First-principles data

HgTlInPbBr₄ in No. 8 / MS2 (remark: doubtful: it includes the strain energy of another functional's geometry) / ΔE_mix vs. C2/m HgTl₂PbBr₄ and C2/m HgIn₂PbBr₄: -0.240 meV atom⁻¹